{"formula": "rutile magnesium difluoride", "case": "barium dopant on a magnesium site (Ba_Mg)", "xc": "r2SCAN with HSE06 band edges + a polaron self-interaction correction", "zero-phonon line energy E_ZPL for capture of an electron by the defect with charge +1 [eV]": 7.55, "Franck-Condon shift d_FC for capture of an electron by a center of charge +1 [eV]": 2.60, "avg. phonon energy (e⁻ capture at q = +1) [meV]": 63, "lower limit of the Huang-Rhys parameter for electron capture at q = +1": 41.1, "classical activation energy for non-radiative electron capture by a centre of charge +1 [eV]": 2.36, "luminescence band width at 300 K for capture of an electron by the defect with charge +1 [eV]": 1.04}
{"formula": "GaAlSb2", "sg": "P-4m2", "case": "molybdenum interstitial defect (Mo_i), alloy with an ordered atomic arrangement", "xc": "DD-RSH-CAM", "remark": "a lower state may be missing; this method missed its lab check on levels", "zero-phonon line energy E_ZPL for capture of an electron by the defect with charge +1 [eV]": 0.62, "Franck-Condon shift d_FC for capture of an electron by a center of charge +1 [eV]": 0.13, "avg. phonon energy (e⁻ capture at q = +1) [meV]": 22, "lower limit of the Huang-Rhys parameter for electron capture at q = +1": 5.7, "classical activation energy for non-radiative electron capture by a centre of charge +1 [eV]": 0.48, "PL peak position for radiative electron capture by the +1 charge state [eV]": 0.49}
{"formula": "rhombohedral barium titanium oxide", "case": "iridium dopant on a titanium site (Ir_Ti)", "xc": "r2SCAN with HSE06 band edges", "remark": "a charge may not be stable", "zero-phonon line energy E_ZPL for capture of an electron by the defect with charge 0 [eV]": 2.02, "Franck-Condon shift d_FC for capture of an electron by a center of charge 0 [eV]": 0.67, "avg. phonon energy (e⁻ capture at q = 0) [meV]": 71, "lower limit of the Huang-Rhys parameter for electron capture at q = 0": 9.4, "classical activation energy for non-radiative electron capture by a centre of charge 0 [eV]": 0.67, "luminescence band width at 300 K for capture of an electron by the defect with charge 0 [eV]": 0.55}
{"formula": "InAl3P4", "sg": "P-43m", "case": "chromium dopant on an aluminum site (Cr_Al), alloy with an ordered atomic arrangement", "xc": "DD-RSH-CAM", "remark": "this method missed its lab check on levels", "zero-phonon line energy E_ZPL for capture of an electron by the defect with charge 0 [eV]": 1.50, "Franck-Condon shift d_FC for capture of an electron by a center of charge 0 [eV]": 0.25, "avg. phonon energy (e⁻ capture at q = 0) [meV]": 39, "lower limit of the Huang-Rhys parameter for electron capture at q = 0": 6.5, "classical activation energy for non-radiative electron capture by a centre of charge 0 [eV]": 1.55, "PL peak position for radiative electron capture by the 0 charge state [eV]": 1.25}
{"formula": "InAlP2", "sg": "P-4m2", "case": "rhodium dopant on an aluminum site (Rh_Al)", "xc": "DD-RSH-CAM", "remark": "a lower state may be missing", "zero-phonon line energy E_ZPL for capture of an electron by the defect with charge +1 [eV]": 1.90, "Franck-Condon shift d_FC for capture of an electron by a center of charge +1 [eV]": 0.28, "avg. phonon energy (e⁻ capture at q = +1) [meV]": 29, "lower limit of the Huang-Rhys parameter for electron capture at q = +1": 9.4, "classical activation energy for non-radiative electron capture by a centre of charge +1 [eV]": 2.39, "PL peak position for radiative electron capture by the +1 charge state [eV]": 1.62}
{"formula": "Ga3AlP4", "sg": "P-43m", "case": "iron dopant on an aluminum site (Fe_Al), alloy with an ordered atomic arrangement", "xc": "r2SCAN with HSE06 band edges", "remark": "this method missed its lab check on levels", "zero-phonon line energy E_ZPL for capture of an electron by the defect with charge 0 [eV]": 1.21, "Franck-Condon shift d_FC for capture of an electron by a center of charge 0 [eV]": 0.11, "luminescence band width at 300 K for capture of an electron by the defect with charge 0 [eV]": 0.18}
{"formula": "zinc-blende ZnS", "sg": "F-43m", "case": "silver dopant on a zinc site (Ag_Zn)", "xc": "HSE06", "remark": "a charge may not be stable; a lower state may be missing", "zero-phonon line energy E_ZPL for capture of an electron by the defect with charge 0 [eV]": 2.71, "Franck-Condon shift d_FC for capture of an electron by a center of charge 0 [eV]": 0.23, "avg. phonon energy (e⁻ capture at q = 0) [meV]": 34, "lower limit of the Huang-Rhys parameter for electron capture at q = 0": 6.8, "classical activation energy for non-radiative electron capture by a centre of charge 0 [eV]": 6.60, "PL peak position for radiative electron capture by the 0 charge state [eV]": 2.47}
{"formula": "rhombohedral LaAlO3", "sg": "R-3c", "case": "interstitial Co", "xc": "r2SCAN with HSE06 band edges", "remark": "a lower state may be missing", "zero-phonon line energy E_ZPL for capture of an electron by the defect with charge +2 [eV]": 3.30, "Franck-Condon shift d_FC for capture of an electron by a center of charge +2 [eV]": 1.01, "avg. phonon energy (e⁻ capture at q = +2) [meV]": 67, "lower limit of the Huang-Rhys parameter for electron capture at q = +2": 15.0, "classical activation energy for non-radiative electron capture by a centre of charge +2 [eV]": 1.29, "luminescence band width at 300 K for capture of an electron by the defect with charge +2 [eV]": 0.66}
{"formula": "Ga7AlAs8", "sg": "F-43m", "case": "K on Al's site, an ordered alloy", "xc": "DD-RSH-CAM", "remark": "may be too deep; a charge may not be stable", "zero-phonon line energy E_ZPL for capture of an electron by the defect with charge -1 [eV]": 0.83, "Franck-Condon shift d_FC for capture of an electron by a center of charge -1 [eV]": 0.41, "avg. phonon energy (e⁻ capture at q = -1) [meV]": 14, "lower limit of the Huang-Rhys parameter for electron capture at q = -1": 28.7, "classical activation energy for non-radiative electron capture by a centre of charge -1 [eV]": 0.11, "PL peak position for radiative electron capture by the -1 charge state [eV]": 0.42}
{"formula": "MgZnSe2", "sg": "P-4m2", "case": "Ba on Zn's site, an ordered alloy", "xc": "r2SCAN+rVV10 with HSE06 band edges + a polaron self-interaction correction", "zero-phonon line energy E_ZPL for capture of an electron by the defect with charge +1 [eV]": 2.62, "Franck-Condon shift d_FC for capture of an electron by a center of charge +1 [eV]": 0.40, "avg. phonon energy (e⁻ capture at q = +1) [meV]": 25, "classical activation energy for non-radiative electron capture by a centre of charge +1 [eV]": 3.05, "luminescence band width at 300 K for capture of an electron by the defect with charge +1 [eV]": 0.35}
{"formula": "HfZrO4", "sg": "P-1", "case": "interstitial Ag, an ordered alloy", "xc": "r2SCAN with HSE06 band edges", "remark": "a lower state may be missing; the carriers may be the host's own", "zero-phonon line energy E_ZPL for capture of an electron by the defect with charge +2 [eV]": 3.75, "Franck-Condon shift d_FC for capture of an electron by a center of charge +2 [eV]": 1.30, "avg. phonon energy (e⁻ capture at q = +2) [meV]": 55, "classical activation energy for non-radiative electron capture by a centre of charge +2 [eV]": 1.15, "luminescence band width at 300 K for capture of an electron by the defect with charge +2 [eV]": 0.71}
{"formula": "silicon carbodiimide nitride (Si2CN4)", "sg": "Aea2", "case": "copper dopant on a silicon site (Cu_Si)", "xc": "DD-RSH-CAM", "remark": "this method missed its lab check on levels", "zero-phonon line energy E_ZPL for capture of an electron by the defect with charge -1 [eV]": 4.75, "Franck-Condon shift d_FC for capture of an electron by a center of charge -1 [eV]": 1.14, "avg. phonon energy (e⁻ capture at q = -1) [meV]": 102, "classical activation energy for non-radiative electron capture by a centre of charge -1 [eV]": 2.85, "PL peak position for radiative electron capture by the -1 charge state [eV]": 3.61, "luminescence band width at 300 K for capture of an electron by the defect with charge -1 [eV]": 0.82}
{"formula": "cubic strontium titanium oxide", "sg": "Pm-3m", "case": "potassium interstitial defect (K_i)", "xc": "DD-RSH-CAM", "remark": "a lower state may be missing; this method missed its lab check on levels", "zero-phonon line for hole capture in charge state 0 [eV]": 3.78, "relaxation energy for hole capture in charge state 0 [eV]": 1.04, "⟨ħω⟩ (h⁺ capture, initial q = 0) [meV]": 92, "lower limit on the Huang–Rhys factor for hole capture by a center of charge 0": 11.3, "classical activation barrier to radiationless hole capture at a centre of charge 0 [eV]": 1.81, "PL band maximum ħω_max for radiative capture of a VBM hole in charge state 0 [eV]": 2.74}
{"formula": "luzonite-type Ga3AlAs4", "case": "platinum dopant on an aluminum site (Pt_Al), alloy with an ordered atomic arrangement", "xc": "HSE06", "remark": "a lower state may be missing", "zero-phonon line energy E_ZPL for capture of an electron by the defect with charge 0 [eV]": 0.88, "Franck-Condon shift d_FC for capture of an electron by a center of charge 0 [eV]": 0.17, "avg. phonon energy (e⁻ capture at q = 0) [meV]": 20, "lower limit of the Huang-Rhys parameter for electron capture at q = 0": 8.4, "classical activation energy for non-radiative electron capture by a centre of charge 0 [eV]": 0.74, "PL peak position for radiative electron capture by the 0 charge state [eV]": 0.71}
{"formula": "GaAl3P4", "sg": "P-43m", "case": "platinum dopant on a gallium site (Pt_Ga), alloy with an ordered atomic arrangement", "xc": "r2SCAN with HSE06 band edges", "zero-phonon line for hole capture in charge state -1 [eV]": 1.38, "relaxation energy for hole capture in charge state -1 [eV]": 0.21, "⟨ħω⟩ (h⁺ capture, initial q = -1) [meV]": 35, "lower limit on the Huang–Rhys factor for hole capture by a center of charge -1": 6.0, "classical activation barrier to radiationless hole capture at a centre of charge -1 [eV]": 1.61, "300 K emission peak width (FWHM) for capture of a VBM hole by the -1 charge state [eV]": 0.26}
{"formula": "zircon (ZrSiO4)", "case": "titanium interstitial defect (Ti_i)", "xc": "DD-RSH-CAM", "remark": "a lower state may be missing; this method missed its lab check on levels", "zero-phonon line for hole capture in charge state +2 [eV]": 4.41, "relaxation energy for hole capture in charge state +2 [eV]": 1.10, "⟨ħω⟩ (h⁺ capture, initial q = +2) [meV]": 81, "lower limit on the Huang–Rhys factor for hole capture by a center of charge +2": 13.5, "classical activation barrier to radiationless hole capture at a centre of charge +2 [eV]": 2.51, "PL band maximum ħω_max for radiative capture of a VBM hole in charge state +2 [eV]": 3.32}